Simulation summary

formula  symmetry  theory  result
C18H20CoN4O6  P-1  r2SCAN+rVV10  electron mass 8° off the a-axis 36 m0
C7H6N4NiS2  P2_1/c  r2SCAN+rVV10  electron mass parallel to the b-axis 13 m0